DFT results

| Crystal | Space group | System | Theory | Remark | Reduction of the lattice thermal conductivity at 300 K [%] | Added thermal resistivity at 300 K [m K/kW] |
|---|---|---|---|---|---|---|
| zincblende Ge0.5Si0.5 | F-43m | point defect Ag_Ge, ordered host, 1×10²⁰ defects per cm³ in charge state -1, excluding free-carrier scattering | r²SCAN + T-matrix and Boltzmann transport | this method missed its lab check on dopants that give free carriers; rough, as its electronic state depends on the k-points; the real, disordered material conducts heat much less well; sensitive to a small gap between the defect's levels | 76 | 25 |